DFT results

Compound & Symmetry & System & Theory & Cleavage energy E$_{cl}$ [J m⁻²] \\
\hline
Ti2Sn2S7Se & Cm & sheet, 1 layer & PBE+D3(BJ) & 0.40 \\